Computed values

Task: estimate the HSE result for the Zn–Ca complex (Zn_Al–Ca_Al) in alpha-Al2O3 (remark: the host may rearrange around Ca_Al–Zn_Al(+1)).
Answer: charge-state transition level (0/+) referenced to the VBM 0.88 eV and charge-state transition level (0/+) under the CBM 7.23 eV

Task: estimate the HSE result for the H interstitial in AgZn2GaSe4 (I-42m).
Answer: charge-state transition level (−/+) referenced to the VBM 1.56 eV and charge-state transition level (−/+) under the CBM 0.27 eV

Task: estimate the HSE result for a native Te interstitial in LaBi3Te6 (P2_1/m).
Answer: charge-state transition level (0/2+) referenced to the VBM 0.33 eV and charge-state transition level (0/2+) under the CBM 0.80 eV

Task: estimate the r²SCAN result for the Sn–Au complex (Sn_Si–Au_Si) in Si.
Answer: charge-state transition level (0/+) referenced to the VBM 0.19 eV and charge-state transition level (−/0) referenced to the VBM 0.57 eV

Q: What does HSE give for the Y–Ta complex (Y_Hf–Ta_Hf) in HfZrO4 (Pc) (ordered alloy phase) (remark: some electrons of Ta_Hf–Y_Hf(-4) may be the host's own; some electrons of Ta_Hf–Y_Hf(-5) may be the host's own; Ta_Hf–Y_Hf(-5) may not be converged)?
A: The charge-state transition level (5−/4−) referenced to the VBM is 5.51 eV and the charge-state transition level (5−/4−) under the CBM is 0.07 eV.

Task: estimate the r²SCAN with HSE06 band edges result for a substitutional F impurity at the O site in layered perovskite Ca3Ti2O7 (crystallographic site 8b, atomic coordinates (0.2, 0.19, 0.52)).
Answer: charge-state transition level (0/+) referenced to the VBM 4.06 eV and charge-state transition level (0/+) under the CBM 0.00 eV

Q: What does HSE give for a substitutional Sb impurity at the Ge site in Ge(TeO3)2 (P2_1/c)?
A: The charge-state transition level (−/+) referenced to the VBM is 4.01 eV and the charge-state transition level (−/+) under the CBM is 1.37 eV.

Q: What does PBE0 give for the Mg–Ge complex (Mg_Si–Ge_Si) in beta-Si3N4 (P6_3/m) (remark: the host may rearrange around Ge_Si–Mg_Si(+1))?
A: The charge-state transition level (0/+) referenced to the VBM is 0.40 eV.

Q: What does r²SCAN+rVV10 with HSE06 band edges give for a substitutional P impurity at the S site in 1T-ZrS2?
A: The charge-state transition level (−/3+) referenced to the VBM is 1.00 eV and the charge-state transition level (−/3+) under the CBM is 0.67 eV.

Q: What does r²SCAN with HSE06 band edges give for a substitutional N impurity at the O site in Na4PbO4 (P-1) (Wyckoff site 2i, x = 0.34, y = 0.35, z = 0.97)?
A: The charge-state transition level (+/2+) referenced to the VBM is 1.03 eV, the charge-state transition level (+/2+) under the CBM is 1.78 eV, the charge-state transition level (0/+) referenced to the VBM is 1.67 eV and the charge-state transition level (0/+) under the CBM is 1.15 eV.

Q: What does r²SCAN+rVV10 with HSE06 band edges give for a substitutional F impurity at the O site in C17H17ClN2O3 (P-1) (Wyckoff site 2i, x = 0.21, y = 0.91, z = 0.35)?
A: The charge-state transition level (0/+) referenced to the VBM is 1.01 eV, the charge-state transition level (0/+) under the CBM is 2.47 eV, the charge-state transition level (−/0) referenced to the VBM is 2.05 eV and the charge-state transition level (−/0) under the CBM is 1.43 eV.

Task: estimate the DD-RSH-CAM result for a vacancy on the Se sublattice in Cu2AlBSe4 (I-4).
Answer: charge-state transition level (0/2+) referenced to the VBM 1.00 eV, charge-state transition level (0/2+) under the CBM 2.09 eV, charge-state transition level (−/0) referenced to the VBM 1.55 eV, charge-state transition level (−/0) under the CBM 1.54 eV, charge-state transition level (2−/−) referenced to the VBM 2.30 eV and charge-state transition level (2−/−) under the CBM 0.79 eV

Q: What does HSE give for Sc on Mg's site next to a vacancy of O in MgO (Fm-3m)?
A: The charge-state transition level (2+/3+) referenced to the VBM is 1.91 eV, the charge-state transition level (2+/3+) under the CBM is 4.63 eV, the charge-state transition level (+/2+) referenced to the VBM is 3.16 eV, the charge-state transition level (+/2+) under the CBM is 3.38 eV, the charge-state transition level (0/+) referenced to the VBM is 5.72 eV and the charge-state transition level (0/+) under the CBM is 0.83 eV.

Task: estimate the r²SCAN with HSE06 band edges result for N on O's site in BiTeO4 (C2) (site 4c at 0.1 0.3 0.36).
Answer: charge-state transition level (0/+) referenced to the VBM 1.06 eV, charge-state transition level (0/+) under the CBM 2.69 eV, charge-state transition level (−/0) referenced to the VBM 1.30 eV and charge-state transition level (−/0) under the CBM 2.44 eV

Q: What does PBE0 give for the O–F complex (O_i–F_O) in monoclinic Ga2O3 (remark: the host may rearrange around F_O–O_i(+2); the host may rearrange around F_O–O_i(+1))?
A: The charge-state transition level (+/2+) referenced to the VBM is 1.47 eV.

Q: What does HSE give for a substitutional vanadium impurity at the Sn site in Ag2MgSnS4 (P-42m)?
A: The charge-state transition level (0/+) referenced to the VBM is 0.17 eV, the charge-state transition level (0/+) under the CBM is 1.42 eV, the charge-state transition level (−/0) referenced to the VBM is 0.99 eV and the charge-state transition level (−/0) under the CBM is 0.60 eV.